First-principles data

ZnKRbSe [F-43m, no. 216] by AM05 → formation enthalpy -0.49 eV per atom
GaAg₄Y [Cmmm, no. 65] by HSE06 (remark: doubtful: it includes the strain energy of another functional's geometry) → formation enthalpy -0.21 eV per atom
GeSi₈C [R3m, no. 160] by r2SCAN → formation enthalpy 0.20 eV per atom
AlCdF₅ [Immm, no. 71] by optB88-vdW (remark: doubtful: it includes the strain energy of another functional's geometry) → formation enthalpy -3.15 eV per atom
Pt₃TiSe₆Te₂ [P3m1, no. 156] by rev-vdW-DF2 → formation enthalpy -0.53 eV per atom
Mg4As2N [I4/mmm] by PBEsol → formation enthalpy -0.63 eV per atom
Cu₄Sc₂SiGeC₂ [Amm2, no. 38] by AM05 (remark: doubtful: it includes the strain energy of another functional's geometry) → formation enthalpy -0.07 eV per atom
Hg₇S₂Te₅ [R3m, no. 160] by r2SCAN → formation enthalpy -0.16 eV per atom
ScCo2TaO6 [R3] by HSE06 (remark: doubtful: the run may have ended in a false, metastable or unconverged electronic or spin state) → formation enthalpy -2.39 eV per atom
Ni₆PtPd₃ [Cm, no. 8], Cm site ordering, fraction of unlike pairs = 41% by PET-OMat-S (machine-learned potential) → formation enthalpy 0.00 eV per atom
Al₂NiRu₄Ti [R-3m, no. 166] by OFR2 (remark: doubtful: it includes the strain energy of another functional's geometry) → formation enthalpy -0.51 eV per atom
PdFeSb [P4/nmm, no. 129] by revTPSS (remark: doubtful: it includes the strain energy of another functional's geometry) → formation enthalpy -0.17 eV per atom
Ca2CuAgNiO2S2 [I-4m2] by PBEsol → formation enthalpy -1.36 eV per atom
MgAg₂SiSeTe₃ [Cm, no. 8] by PBEsol → formation enthalpy -0.27 eV per atom
Ti2GeN [P63/mmc] by TPSS (remark: doubtful: it includes the strain energy of another functional's geometry) → formation enthalpy -1.28 eV per atom
Mg₅ZnSe₄Te₂ [P3m1, no. 156] by vdW-DF3-opt1 (remark: doubtful: it includes the strain energy of another functional's geometry) → formation enthalpy -1.01 eV per atom
CdLi₂Si [F-43m, no. 216] by PET-OMAD-S (machine-learned potential) → formation enthalpy -0.24 eV per atom
ScCs₂Cl₅ [P4/mmm, no. 123] by PET-OMAD-S (machine-learned potential) → formation enthalpy -2.18 eV per atom
VSn4 [I-42m] by PET-OMat-S (machine-learned potential) → formation enthalpy 0.04 eV per atom
Rb2CsNbO4 [Aem2] by MACE-MPA-0 (machine-learned potential) → formation enthalpy -2.24 eV per atom
NbS [P4/nmm, no. 129] by HSE06 (remark: doubtful: it includes the strain energy of another functional's geometry) → formation enthalpy -0.88 eV per atom
VTiMnS₄ [Cm, no. 8] by LDA (remark: doubtful: it includes the strain energy of another functional's geometry) → formation enthalpy -1.27 eV per atom
NiLaO₆Cl [P312, no. 149] by r2SCAN (remark: not the ground state) → formation enthalpy -0.97 eV per atom
In₄AgTi₅ [P4/mmm, no. 123] by SOGGA → formation enthalpy -0.19 eV per atom
Al₃CuRu₄ [P4/mmm, no. 123] by mBEEF → formation enthalpy -0.48 eV per atom
CdLi₂SiSe₂Te₂ [Fmm2, no. 42] by MACE-MPA-0 (machine-learned potential) → formation enthalpy -0.67 eV per atom
Cu₂LaSrGe₁₂ [I4/mmm, no. 139] by GAM (remark: doubtful: it includes the strain energy of another functional's geometry) → formation enthalpy 0.14 eV per atom
AgPd2Zn [P4/mmm], started as P4/mmm by rMS-RPBEl → formation enthalpy -0.35 eV per atom
AlAu₆Pd [I4/mmm, no. 139] by PBEsol → formation enthalpy -0.22 eV per atom
Cd3Sn3S4Se2 [C2/m] by r2SCAN → formation enthalpy -0.53 eV per atom
alpha-MoB₂ [P6/mmm, no. 191] by r2SCAN → formation enthalpy -0.27 eV per atom; vs expt.: formation enthalpy = -96.2 kJ/mol (hexagonal, 298 K)
OsTaTi₂ [P4/mmm, no. 123] by LAK (remark: doubtful: it includes the strain energy of another functional's geometry) → formation enthalpy -0.41 eV per atom